DFT results

formula, system, method, remark, result
"Mo(110), with half a layer of O in threefold hollows (2×1)", "C atom (in C12H10Co2O6; bonded to O and Co; one of 5 alike) of reacted dicobalt hexacarbonyl tert-butylacetylene (rearranged), coverage 0.55 per nm²", r²SCAN+rVV10, other products may be lower, bond length d(C-O) 1.14 Å; bond length d(C-Co) 1.78 Å; perpendicular height above the outermost heavy atom of the adsorbate-free substrate 2.5 Å
bare Pt(111), "C atom (in C3NiO3; bonded to O and Ni, and to Pt of the surface; one of 2 alike) of the adsorbed product of the step Ni(CO)4 → Ni(CO)3* + CO*, coverage 0.94 per nm²", r²SCAN+rVV10, the program warned about the relaxation's electronic state; the product may have lower forms, bond length d(C-O) 1.16 Å; bond length d(C-Ni) 1.92 Å; d(C–Pt_surf) 1.96 Å; perpendicular height above the outermost heavy atom of the adsorbate-free substrate 2.1 Å
"α-Al2O3 (0001) (hydroxylated, bridging OH: 15.3 nm⁻²)", "C atom (in a molecule with no bond to the surface; bonded to O and Co; one of 2 alike) of intact adsorbed CoCp(CO)2, coverage = 0.73/nm2", r²SCAN+rVV10, -, bond length d(C-O) 1.15 Å; bond length d(C-Co) 1.71 Å; perpendicular height above the outermost heavy atom of the adsorbate-free substrate 3.0 Å
m-ZrO2, "(C_O–Mg_Zr) defect complex, q = 0, 3-coordinate O site, point group C1", HSE06 at r²SCAN's lattice, -, C–O bond length at the defect 1.309 Å